Task: estimate the r²SCAN-D4//ωB97X-D3(BJ) result for the gas-phase ion-pair formation e⁻ + GeMeF2 → GeF2⁻ + CH3⁺ + e⁻ (remark: not checked against measurements).
Answer: thermochemical reaction threshold ΔE(0 K) 10.31 eV

Task: estimate the CCSD(T)//ωB97X-D3(BJ) result for the gas-phase dissociative ionization e⁻ + ZnEtI → ZnEt + I⁺ + 2 e⁻ (remark: not checked against measurements).
Answer: thermochemical reaction threshold ΔE(0 K) 13.71 eV

Q: What does PBE0-D3(BJ)//ωB97X-D3(BJ) give for the gas-phase EI fragmentation IrOBr$_{3}$ + e⁻ → [IrBr$_{3}$]⁺ + O + 2e⁻ (remark: not checked against measurements; a ground state's spin is unsure)?
A: The thermochemical reaction threshold ΔE(0 K) is 12.91 eV.

Q: What does CCSD(T)//ωB97X-D3(BJ) give for the gas-phase dissociative ionization e⁻ + SnH3(SMe) → SnH3 + SMe⁺ + 2 e⁻ (remark: not checked against measurements)?
A: The thermochemical reaction threshold ΔE(0 K) is 12.13 eV.

Task: estimate the r²SCAN-D4//ωB97X-D3(BJ) result for the gas-phase dissociative ionization e⁻ + SiMe3(iBu) → SiMe2(iBu) + CH3⁺ + 2 e⁻ (remark: not checked against measurements).
Answer: thermochemical reaction threshold ΔE(0 K) 13.73 eV

Task: estimate the ωB97M-V//ωB97X-D3(BJ) result for dissociative electron ionisation of an isolated SnCl$_{2}$I$_{2}$ molecule giving neutral SnClI$_{2}$, Cl⁺ and 2 outgoing electrons (remark: not checked against measurements).
Answer: thermochemical reaction threshold ΔE(0 K) 16.44 eV

Task: estimate the ωB97M-V//ωB97X-D3(BJ) result for the gas-phase ion-pair formation e⁻ + IrCl(PF3)2 → IrCl(PF3)⁻ + PF3⁺ + e⁻ (remark: not checked against measurements; includes a large, rough spin-orbit shift).
Answer: thermochemical reaction threshold ΔE(0 K) 10.40 eV

Task: estimate the ωB97M-V//ωB97X-D3(BJ) result for the reaction Ru(C$_{2}$H$_{4}$)(CO)$_{3}$(g) + e⁻ → Ru(C$_{2}$H$_{4}$)(CO)$_{2}$⁻(g) + CO(g) (remark: not checked against measurements).
Answer: thermochemical reaction threshold ΔE(0 K) -0.05 eV

Q: What does r²SCAN-D4//ωB97X-D3(BJ) give for the ion-pair process e⁻ + ScCl$_{3}$(C$_{2}$H$_{4}$) → [ScCl$_{3}$]⁻ + [C$_{2}$H$_{4}$]⁺ + e⁻ (gas phase) (remark: not checked against measurements)?
A: The thermochemical reaction threshold ΔE(0 K) is 9.18 eV.

Q: What does B2GP-PLYP-D3(BJ)//ωB97X-D3(BJ) give for the PH$_{3}$⁺ + TiCl$_{4}$ + 2e⁻ fragmentation channel of gas-phase TiCl$_{4}$(PH$_{3}$) under electron impact (remark: not checked against measurements)?
A: The thermochemical reaction threshold ΔE(0 K) is 9.93 eV.

Task: estimate the PBE0-D3(BJ)//ωB97X-D3(BJ) result for the reaction PtBr(CO)(g) + e⁻ → PtBr⁻(g) + CO(g) (remark: not checked against measurements; includes a large, rough spin-orbit shift).
Answer: thermochemical reaction threshold ΔE(0 K) 0.60 eV

Q: What does CCSD(T)//ωB97X-D3(BJ) give for the gas-phase dissociative ionization e⁻ + SH(OiPr) → SH⁺ + OiPr + 2 e⁻ (remark: not checked against measurements)?
A: The thermochemical reaction threshold ΔE(0 K) is 12.97 eV.